First-principles data

When orthorhombic O4WZn2 [C2221, no. 20] is calculated with r2SCAN+U, the max. atomic moment is 0.68 μ_B and the spontaneous magnetization is 0.00 T. We ran hybrid DFT (HSE06) on tetragonal Ba4FMn2O11SbTa [I41md, no. 109] and found that its calculated E_gap is 1.71 eV. When BeF2 [I-42d] is calculated with diffusion Monte Carlo on cohesion (with LDA's fixed nodes), the DMC atomization energy per atom is 5.29 eV atom⁻¹. Experiment gives BeF2 (phase not stated) a cohesive energy of 5.13 eV per atom (heats of formation). We ran hybrid DFT (HSE06) on trigonal F2OV2 [P-3m1, no. 164] and found that its calculated E_gap is 3.97 eV. When tetragonal FeLa2N3PTi [P4/nmm, no. 129] (double counting: fixed, bands: pbesol, kelvin: 600) is calculated with PBEsol+DMFT at 600 K with a fixed double counting, the proportion of states on the magnetic ions at the poorer edge of the DMFT band gap, defined as 0 if the gap is absent or set by a broad band is 0.00 %. We ran r2SCANh on russellite Bi2O6W and found that its magnetization M is 0.00 Bohr magnetons per atom. We ran r2SCAN+U on monoclinic CaMg12O18V5 [Cm, no. 8] and found that its volume per atom is 9.8 Å³/atom. When tetragonal O4Ru2Sr [I4/mmm, no. 139] is calculated with DFT (r2SCAN), the volume per atom is 14.7 Å³/atom.